DFT results

crystal; symmetry; system; method; lowest optical phonon at the zone centre (negative if imaginary) [cm⁻¹]
BaFScSi; No. 129; +1.5% biaxial strain in the (100) plane, other dimensions held; MACE-MPA-0 (machine-learned potential); 55.38
CaY2Ag2Au; I4mm; -; PBEsol; 29.43